First-principles data

hybrid DFT (HSE06) run on an O vacancy in amorphous InGaZnO4 of low density (4.75 g/cm³), 168-atom sample no. 5, Fermi level at the conduction band minimum, against ½O2 (remark: a learned potential made the glass; not checked against measurements) finished: ΔE_f of the most stable configuration among the sites, q = +2 = 3.12 eV, ΔE_f of the most stable configuration among the sites, q = 0 = 2.59 eV